Computed values

Q: What does r2SCAN with HSE06 band edges give for interstitial Ti in dolomite-type BaTi(BO3)2 in R-3 (remark: further charges may be stable; The perfect crystal gains by a distortion that a defect or a carrier set off in another calculation, so it is probably unstable at 0 K, and these numbers are for the undistorted form)?
A: The transition level below conduction band (+3/+2) is 0.94 eV.

Task: estimate the r2SCAN with HSE06 band edges result for Fe_Mg in trigonal MgZn2N2 in P-3m1, trigonal (remark: further charges may be stable).
Answer: transition level below conduction band (+1/0) 0.20 eV

Task: estimate the r2SCAN with HSE06 band edges result for V_O in hexagonal Ba5Re3O15Cl in P63cm, hexagonal (crystallographic site 12d, x/a = 0.13, y/b = 0.39, z/c = 0.94) (remark: further charges may be stable).
Answer: transition level below conduction band (+2/+1) 1.67 eV and transition level below conduction band (+1/0) 0.99 eV

Task: estimate the r2SCAN with HSE06 band edges result for F_O in foordite (SnNb2O6) (8f (0.14, 0.46, 0.93)) (remark: further charges may be stable).
Answer: transition level below conduction band (+1/0) 0.40 eV